{"compound": "Ti₃PbO₇", "space_group": "P2₁/m, #11", "system": "Sb_Ti (site 3 of 3), 1 in 12", "method": "r²SCAN", "substitution energy E_sub [eV]": 6.90}
{"compound": "rock-salt ScP", "space_group": "Fm-3m", "system": "Se substituting for P, 1 in 27", "method": "LDA", "density of states N(E) averaged over approximately E_F ± 0.4 eV [states/eV per atom]": 0.150}
{"compound": "Mg₄N₂HF", "space_group": "Imma, #74", "method": "mBJ", "threshold energy for strong absorption (10 per micrometer) [eV]": 4.851, "reflectance at 589 nm [%]": 9.064, "refractive index at 589 nm": 1.861, "optical constant k at λ = 589 nm": 0.000, "refractive index at 193 nm": 2.138, "optical constant k at λ = 193 nm": 0.760}
{"compound": "Pd₃Mg₂Sb", "space_group": "P3̄m1, #164", "system": "Pd_Mg[0] (site 1 of 3), 36-atom cell", "method": "r²SCAN", "average displacement of first-nearest-neighbor atoms away from the defect site [angstrom]": 0.105, "maximum host-atom displacement Δr_max [angstrom]": 0.142}
{"compound": "Tl₅ScS₄", "space_group": "C2/m, #12", "method": "r²SCAN+rVV10", "mean interlayer d-spacing [angstrom]": 8.403}
{"compound": "Ta3WO6", "space_group": "R3", "method": "HSEsol", "remark": "doubtful: the cells may differ in a second way, such as a distortion that only some of them made, so their differences needn't come from the stated change", "density of states N(E) averaged over approximately E_F ± 0.4 eV [states/eV per atom]": 0.384}
{"compound": "La2InGa", "space_group": "Fm-3m", "system": "(110) surface, 10.8 Å film", "method": "r²SCAN", "mean nearest-neighbour distance [angstrom]": 3.294, "geometric slab thickness excluding atomic radii [angstrom]": 8.553, "minimum interatomic distance [angstrom]": 3.259}
{"compound": "Zn₃HgSTe₃(112̄0) surface", "space_group": "P3m1, #156", "system": "4.2 Å film", "method": "PBEsol", "surface formation energy [J m⁻²]": 0.15}
{"compound": "IrMn₂Hf₃", "space_group": "P4/mmm, #123", "method": "vdW-DF-cx", "remark": "doubtful: it includes the strain energy of another functional's geometry", "formation energy per atom [eV per atom]": -0.49}
{"compound": "SnCdPb₃Te₅(010) surface", "space_group": "Cm, #8", "system": "6.7 Å film", "method": "PET-OMat-S (machine-learned potential)", "surface formation energy [J m⁻²]": 0.31}
{"compound": "Pb₅Mg₃S₈", "space_group": "Amm2, #38", "system": "Ga_Mg (site 1 of 2), 1 in 6", "method": "LDA", "remark": "doubtful: it includes the strain energy of another functional's geometry", "substitution energy E_sub [eV]": 2.46}
{"compound": "SnAuSb₂(100) surface", "space_group": "Cmmm, #65", "system": "11.8 Å film", "method": "LDA", "remark": "doubtful: it includes the strain energy of another functional's geometry", "surface formation energy [J m⁻²]": 0.48}
{"compound": "BiHfMg(100) surface", "space_group": "P4/nmm, #129", "system": "8.7 Å film", "method": "HISS+SOC", "remark": "doubtful: it includes the strain energy of another functional's geometry", "surface formation energy [J m⁻²]": 1.11}
{"compound": "NiTiBaP₂", "space_group": "I4̄m2, #119", "system": "Ti_Ni[0], 25-atom cell", "method": "SOGGA11-X", "remark": "doubtful", "calculated largest eigenvalue gap in the neighborhood of the Fermi level [eV]": 0.637, "calculated gap between the highest occupied and lowest unoccupied levels [eV]": 0.000}
{"compound": "Au₈Sb", "space_group": "I4/mmm, #139", "method": "optB88-vdW", "remark": "doubtful: it includes the strain energy of another functional's geometry", "formation energy per atom [eV per atom]": 0.08}
{"compound": "Zn₄HgSeTe₄(112̄0) surface", "space_group": "R3m, #160", "system": "8.6 Å film", "method": "HISS", "calculated energy gap [eV]": 2.50}